DFT results

formula  symmetry  theory  result
monoclinic barium magnesium disilicate  -  DFT (r2SCAN)  5p orbital population per Ba atom (occupied states) 5.9; normalized first moment of the occupied Ba 5p projected density of states about the VBM -10.10 eV; 3p orbital population per Si atom (occupied states) 0.9; normalized first moment of the occupied Si 3p projected density of states about the VBM -3.53 eV; 2p orbital population per O atom (occupied states) 5.3; normalized first moment of the occupied O 2p projected density of states about the VBM -1.92 eV
ZrAsO<sub>4</sub>  No. 8  DFT (r2SCAN)  Pugh's ratio B/G 1.72; compressional wave velocity 5.42 km/s; speed of sound (transverse waves) 3.11 km/s; Debye velocity 3.45 km/s; θ<sub>Debye</sub> 418 K; minimum phonon thermal conductivity 1.1 W m⁻¹ K⁻¹
Mo4Co2C  Fd-3m  DFT (r2SCAN)  density of electronic states at ε<sub>F</sub> 0.52 per eV per atom
C<sub>26</sub>H<sub>34</sub>N<sub>2</sub>O<sub>4</sub>  No. 2  r2SCAN+rVV10  energy above hull (E<sub>hull</sub>) 191 meV per atom; cohesive energy of the solid 4.71 eV/atom; volumetric mass density 1.35 g/cm³